DFT-PBE run on Ti3Nb2Al11 (P4mm) finished: energy of formation = -0.4 eV/atom
LAK run on Ta2W3Re (Cmm2, orthorhombic) (remark: doubtful: it includes the strain energy of another functional's geometry) finished: energy of formation = 0.0 eV/atom
DFT-PBE run on CuSbSe2O8 (Pm) finished: energy of formation = -0.5 eV/atom
SCAN run on In4Te2SeS (Pm, monoclinic) (remark: doubtful: it includes the strain energy of another functional's geometry) finished: energy of formation = -0.5 eV/atom